Calculated properties

amorphous Ga-Zn-O with Ga:Zn = 2:1, O atom (neighbours Ga at 1.93 Å (which has 4 O), Ga at 1.97 Å (5 O), Ga at 1.99 Å (3 O), Zn at 2.07 Å (4 O); 3.2 Å from the defect) at an O vacancy holding one H (charge 0; as H on metal; the missing O was bonded to 3 Ga; nearest metals Ga at 1.7 Å, Ga at 2.0 Å, Ga at 2.0 Å, Zn at 3.5 Å and Ga at 3.5 Å)
functional: LAK on r2SCAN geometries
remark: a learned potential made the glass; this form is never the stable one in HSE06
local s spin magnetization inside the PAW sphere: 0.006 electrons
p-orbital spin population in the atom's PAW sphere: 0.036 electrons